Computed values

Compound & Theory & Remark & Result \\
\hline
a-Ge–Si–Sb–Se–S (31 at.% Ge, 15 at.% Si, 14 at.% Sb, 20.4 at.% Se and 19.6 at.% S) & a learned potential & - & mass density 3.871 g/cm3; total atomic number density 35.23 atoms/nm³; average coordination number 3.107 \\
amorphous Y52Hf27La16Ta5 oxide & r2SCAN+rVV10 & a learned potential made the glass & mass density 6.704 g/cm3; Young's modulus of elasticity 115 GPa; mean cation coordination number 6.43; mean bond length 2.270 Å; energy of formation ΔE_f -3.76 eV per atom \\
a-HfAlOx (Hf:Al = 95:5) & r2SCAN+rVV10 & a learned potential made the glass & mass density 9.187 g/cm3; Young's modulus of elasticity 157 GPa; mean cation coordination number 6.34; mean bond length 2.095 Å; energy of formation ΔE_f -3.70 eV per atom \\
a-HfZrSiOx (Hf:Zr:Si = 62:28:10) & r2SCAN+rVV10 & a learned potential made the glass & mass density 7.622 g/cm3; Young's modulus of elasticity 130 GPa; mean cation coordination number 6.21; mean bond length 2.081 Å; energy of formation ΔE_f -3.62 eV per atom \\
a-Ge–Te–Se (16 at.% Ge, 72 at.% Te and 12 at.% Se) & r2SCAN+rVV10 & a learned potential made the glass & mass density 5.306 g/cm3; Young's modulus of elasticity 17.9 GPa; average coordination number 2.43; mean bond length 2.676 Å; energy of formation ΔE_f 0.0494 eV per atom \\
amorphous Hf oxynitride with 50% N & r2SCAN+rVV10 & a learned potential made the glass & mass density 10.09 g/cm3; Young's modulus of elasticity 163 GPa; mean cation coordination number 5.90; mean bond length 2.136 Å; energy of formation ΔE_f -2.68 eV per atom \\
a-Si–Sb–Te (45 at.% Si, 22 at.% Sb and 33 at.% Te) & r2SCAN+rVV10 & a learned potential made the glass & mass density 4.531 g/cm3; Young's modulus of elasticity 34.0 GPa; average coordination number 3.18; mean bond length 2.572 Å; energy of formation ΔE_f 0.108 eV per atom \\
a-AlBOx (Al:B = 50:50) & r2SCAN+rVV10 & a learned potential made the glass & mass density 2.547 g/cm3; Young's modulus of elasticity 86.6 GPa; mean cation coordination number 3.85; mean bond length 1.638 Å; energy of formation ΔE_f -2.86 eV per atom \\
amorphous silicon aluminum titanium oxynitride (Si0.8Al0.15Ti0.05O1.15N0.517) & a learned potential & - & mass density 2.636 g/cm3; total atomic number density 77.62 atoms/nm³; mean cation coordination number 4.054 \\
a-In–Sb–Te (12 at.% In, 28 at.% Sb and 60 at.% Te) & r2SCAN+rVV10 & a learned potential made the glass & mass density 5.839 g/cm3; Young's modulus of elasticity 21.8 GPa; average coordination number 2.89; mean bond length 2.894 Å; energy of formation ΔE_f -0.0933 eV per atom \\
amorphous zirconium lutetium yttrium aluminum oxynitride (Zr0.64Lu0.18Y0.11Al0.07O1.067N0.502) & r2SCAN+rVV10 & a learned potential made the glass & mass density 6.098 g/cm3; Young's modulus of elasticity 130 GPa; mean cation coordination number 5.90; mean bond length 2.178 Å; energy of formation ΔE_f -2.98 eV per atom \\
amorphous hafnium yttrium oxynitride (Hf0.87Y0.13O1.313N0.415) & r2SCAN+rVV10 & a learned potential made the glass & mass density 9.289 g/cm3; Young's modulus of elasticity 158 GPa; mean cation coordination number 6.17; mean bond length 2.151 Å; energy of formation ΔE_f -3.23 eV per atom \\
a-Ge–As–Te–Se (15 at.% Ge, 22 at.% As, 24 at.% Te and 39 at.% Se) & r2SCAN+rVV10 & a learned potential made the glass & mass density 4.756 g/cm3; Young's modulus of elasticity 17.7 GPa; average coordination number 2.53; mean bond length 2.492 Å; energy of formation ΔE_f -0.0427 eV per atom \\
amorphous Zr56La27Hf12Si5 oxide & r2SCAN+rVV10 & a learned potential made the glass & mass density 5.965 g/cm3; Young's modulus of elasticity 107 GPa; mean cation coordination number 6.46; mean bond length 2.228 Å; energy of formation ΔE_f -3.68 eV per atom \\
amorphous Ge30As27Sb9Te34 & r2SCAN+rVV10 & a learned potential made the glass & mass density 5.377 g/cm3; Young's modulus of elasticity 29.1 GPa; average coordination number 3.00; mean bond length 2.621 Å; energy of formation ΔE_f 0.0727 eV per atom \\
a-InMgOx (In:Mg = 86:14) & r2SCAN+rVV10 & a learned potential made the glass & mass density 6.575 g/cm3; Young's modulus of elasticity 115 GPa; mean cation coordination number 5.57; mean bond length 2.147 Å; energy of formation ΔE_f -1.91 eV per atom \\